Calculations on polar orthorhombic (Pca21) Hf0.5Zr0.5O2 with Tb on 12.5% of the cation sites and compensating vacancies on 3.12% of the O sites (stress-free, one quasi-random Hf14Zr14Tb4O62 cell, uniform polarization reversal with oxygen crossing the cation planes, through Pbcm) with r2SCAN+rVV10 (remark: not checked against measurements) yield a polarization reversal barrier of 165.0 meV per formula unit, a reaction energy of polarization switching, E_final − E_initial, without dopant rearrangement of 25.2 meV per formula unit and a ferroelectric polarization Ps along c, half of the total reversal 2P_s of 70.0 μC/cm².
Calculations on a C atom (bonded to 3 C and Hf; one of 2 alike) of intact adsorbed Hf(MeCp)2Me(OMe) on amorphous Al₂O₃ surface at a coverage of 7.2 OH per nm² (coverage 0.45 per nm²) with PBEsol ΔSCF on r2SCAN+rVV10 geometries (remark: its lab check passed, but had no case like this; one small patch, and a learned potential made the glass; the surface is metastable, as it has a lower form; a bond of the surface opens) yield a binding energy Eb of the carbon 1s level with respect to the vacuum level of the surface without adsorbates (calibrated to one measured line) of 289.66 eV.
Calculations on the Ru-S pair (Ru on Mo's site and S on Mo's site) in Mo in Im-3m (108-site supercell, 3.00 Å apart, on lattice sites 2.73 Å apart, sharing no host neighbours) with DFT (r2SCAN) (remark: this method missed its lab check on indium's pairs in Cu and Ag) yield a binding energy Eb (positive values indicate an attractive interaction) of 0.375 eV.
Calculations on the (Ge_Zr–Mg_Zr) defect complex in monoclinic O₂Zr (charge -1, spin 1/2, about C1 symmetry, nucleus: Zr with 7 O at 2.04 to 2.29 Å, 6.69 Å from the atom with the most spin) with PBEsol on HSE06 geometries (remark: this charge is never the stable one; the isotropic part lacks core polarization) yield a b(⁹¹Zr) (axial hf coupling, A∥ = a + 2b) of -0.38 MHz.